Relaxed structures from a DFT study of the aqueous cleavage of the Si-O bond of Si(OH)3-OC2H5 (a cluster model of deposited SiO2) by water (helped by H3PO4); 3 further explicit waters

They can include metastable forms and fragments. Learned potentials proposed many of the starting structures.

The reactants' complex (2 C, 19 H, 12 O, 1 P and 1 Si atoms, singlet), relaxed in B3LYP-D4 in a continuum of water:
35
pbc="F F F"
C 1.665 2.498 2.857
C 0.557 2.252 1.855
O 0.663 0.914 1.301
Si -0.356 -0.337 1.671
O 0.272 -1.678 1.019
O -0.512 -0.526 3.285
O -1.858 0.012 1.138
O 1.814 0.888 -1.025
O -1.995 -1.534 -2.593
P -0.451 -1.209 -2.579
O 0.281 -2.104 -1.609
O -0.007 -1.512 -4.086
O -0.215 0.278 -2.398
O -3.147 -1.952 -0.307
O -1.95 1.709 -0.869
O 2.912 -1.413 -1.322
H 1.589 1.803 3.708
H 1.595 3.527 3.244
H 2.652 2.372 2.386
H 0.621 2.949 1.006
H -0.435 2.376 2.317
H 2.021 -1.83 -1.438
H 0.238 -0.865 3.796
H -2.728 -1.305 0.31
H 3.278 -1.799 -0.511
H 2.37 0.027 -1.09
H -1.371 1.222 -1.509
H -1.944 0.692 0.399
H -0.067 -2.448 -4.343
H -2.424 -1.716 -1.688
H -2.926 -2.826 0.051
H -2.821 1.753 -1.292
H 0.253 -1.824 0.032
H 0.987 0.694 -1.631
H 1.439 0.913 -0.084

The products' complex (2 C, 19 H, 12 O, 1 P and 1 Si atoms, singlet), relaxed in B3LYP-D4 in a continuum of water:
35
pbc="F F F"
C -4.136 0.891 1.11
C -2.658 1.238 1.153
O -2.012 1.017 -0.112
Si 1.219 1.46 1.413
O 0.618 2.474 2.542
O 0.501 1.639 -0.052
O 1.107 -0.078 1.926
O 2.812 1.815 1.232
O 1.083 -1.688 -0.226
P 1.793 -1.357 -1.504
O 1.478 0.118 -1.966
O 1.426 -2.275 -2.709
O 3.342 -1.527 -1.433
O -1.63 -1.646 -0.543
O -1.108 -2.444 -3.114
O 4.55 -0.173 0.382
H -4.598 1.088 2.091
H -4.282 -0.175 0.871
H -4.661 1.494 0.352
H -2.143 0.649 1.933
H -2.511 2.303 1.388
H -0.33 2.445 2.747
H -0.495 1.445 -0.103
H 1.114 -0.759 1.204
H 3.965 0.548 0.713
H 3.079 2.697 0.932
H -0.671 -1.72 -0.312
H 1.101 0.729 -1.258
H 0.421 -2.34 -2.915
H -1.962 0.042 -0.28
H -2.097 -2.258 0.047
H -1.429 -1.78 -3.745
H -1.451 -2.159 -2.23
H 3.815 -0.994 -0.693
H 4.749 -0.718 1.16

An intermediate (2 C, 19 H, 12 O, 1 P and 1 Si atoms, singlet), relaxed in B3LYP-D4 in a continuum of water:
35
pbc="F F F"
C -3.54 1.676 1.506
C -2.576 1.468 0.358
O -1.449 0.652 0.78
Si 0.335 1.108 0.8
O 0.681 -0.22 1.693
O 0.486 1.045 -0.847
O -0.059 2.511 1.558
O 2.207 1.624 0.86
O 0.026 -2.396 -1.396
P 1.501 -2.205 -1.154
O 2.021 -0.907 -1.931
O 2.352 -3.366 -1.849
O 1.948 -2.154 0.285
O -1.857 -1.836 0.454
O -1.314 -0.212 -2.398
O 3.868 -0.349 0.909
H -4.394 2.282 1.164
H -3.052 2.202 2.341
H -3.927 0.712 1.873
H -2.165 2.418 -0.005
H -3.051 0.95 -0.487
H 1.156 -0.967 1.248
H -0.289 0.723 -1.381
H 0.672 3.105 1.779
H 2.894 0.863 0.863
H 2.499 2.262 0.187
H -1.145 -2.117 -0.181
H 1.575 -0.084 -1.597
H 2.069 -3.588 -2.753
H -1.638 -0.359 0.691
H -1.688 -2.33 1.271
H -1.103 -0.062 -3.331
H -0.866 -1.061 -2.165
H 4.542 -0.284 0.215
H 3.28 -1.103 0.64

An intermediate (2 C, 19 H, 12 O, 1 P and 1 Si atoms, singlet), relaxed in B3LYP-D4 in a continuum of water:
35
pbc="F F F"
C -2.185 1.024 3.178
C -0.797 0.523 2.832
O -0.505 0.753 1.43
Si 1.411 1.026 0.746
O 1.607 -0.561 1.266
O 0.712 1.206 -0.749
O 1.383 2.264 1.845
O 3.011 1.315 0.239
O 1.737 -1.026 -5.008
P 1.151 -0.797 -3.671
O 1.437 -2.033 -2.736
O -0.411 -0.604 -3.748
O 1.761 0.485 -2.993
O -1.957 -1.115 0.14
O -1.697 0.639 -1.841
O 0.382 -2.363 -0.364
H -2.271 2.106 2.991
H -2.389 0.838 4.244
H -2.954 0.503 2.586
H -0.694 -0.555 3.034
H -0.026 1.056 3.4
H 2.538 -0.834 1.284
H -0.249 1.122 -0.947
H 2.22 2.749 1.889
H 0.859 -1.781 0.282
H 3.308 0.821 -0.538
H -1.234 -1.763 -0.047
H 0.995 -2.093 -1.829
H -0.892 -0.124 -2.999
H -1.052 0.101 0.915
H -2.652 -1.585 0.625
H -2.049 -0.006 -1.179
H -2.429 1.22 -2.098
H 0.553 -3.275 -0.081
H 1.374 0.766 -2.097

An intermediate (2 C, 19 H, 12 O, 1 P and 1 Si atoms, singlet), relaxed in B3LYP-D4 in a continuum of water:
35
pbc="F F F"
C 3.101 -2.213 -1.084
C 2.439 -0.85 -0.979
O 1.103 -0.98 -0.479
Si 0.49 -0.039 0.826
O 0.747 1.415 0.009
O 1.531 -0.591 1.998
O -0.228 1.017 2.241
O -0.968 -0.284 4.417
O -0.728 1.838 -2.12
P -2.222 1.337 -2.13
O -3.152 2.328 -2.707
O -2.617 1.02 -0.625
O -2.25 -0.013 -2.923
O -1.059 -0.69 0.656
O -0.39 -1.714 -2.556
O -2.159 2.683 1.597
H 4.115 -2.115 -1.503
H 3.18 -2.685 -0.091
H 2.52 -2.881 -1.74
H 3.029 -0.19 -0.322
H 2.395 -0.362 -1.969
H 0.676 2.231 0.526
H 2.1 -1.322 1.717
H -0.975 1.657 2.02
H -0.224 -0.424 5.025
H -1.281 -1.178 4.202
H -0.154 1.656 -1.31
H -0.496 0.512 3.066
H -1.48 -0.681 -2.762
H -2.081 0.312 -0.149
H -1.093 -1.497 0.118
H 0.207 -1.733 -3.32
H 0.177 -1.444 -1.778
H -1.815 3.567 1.392
H -2.439 2.309 0.736
